Compound  Symmetry  Theory  Remark  Result
Fr5IrO6 (francium iridium oxide)  C2/m  r2SCAN  -  V/N 23 Å³/atom
SrPdZrS3 (strontium palladium zirconium sulfide)  P2_1/m  r2SCAN  metallic, and in good metals electrons carry most of the heat  bulk/shear modulus ratio 3.32; speed of longitudinal sound waves 4.42 km/s; transverse sound velocity 2.05 km/s; Debye-averaged speed of sound 2.31 km/s; T_Debye 249 K; lower limit of lattice thermal conductivity 0.62 W/(m K)
RbNaAgP (rubidium sodium silver phosphide)  P2_1/m  r2SCAN+rVV10  -  electron mass parallel to the b-axis 0.13 m_0; effective electron mass at 15° to the a direction 0.69 m_0; electron effective mass at 15° from the normal to the ab plane 0.78 m_0
V2SrO2F8  C2/m  r2SCAN+rVV10 shifted to the HSE06 gap  -  refractive index in the long-wavelength limit 1.65; electronic contribution to the dielectric constant 2.73; refractive index at 589 nm 1.68; Δn (long-wavelength limit) 0.191; refractive-index anisotropy at 589 nm 0.204; Abbe's number 37